Simulation summary

## ZnAg3 (Pm-3m)
CHGNet 0.3.0 (machine-learned potential) results
bulk modulus K: 90 GPa

## CuS (P6<sub>3</sub>mc)
DFT (LDA) results
density of states N(E) averaged over approximately E<sub>F</sub> ± 0.2 eV: 0.707 states/eV per atom
average band velocity magnitude at E<sub>F</sub>: 4.725 10⁵ m/s
ΔE (vs. P63/mmc phase): 32.40 meV atom⁻¹

## MnFe<sub>3</sub> (C2/m)
PW91 results
density of states N(E) averaged over approximately E<sub>F</sub> ± 0.4 eV: 1.144 states/eV per atom
largest local spin magnetic moment μ<sub>spin</sub>: 1.774 μ_B

## SnGe<sub>3</sub>O<sub>8</sub> (C2/m), under biaxial strain of +1% in the (001) plane
DFT-PBE results
ΔE vs. the undeformed cell: 1.963 meV atom⁻¹
half-trace of the in-plane stress tensor (compression negative): 3.226 GPa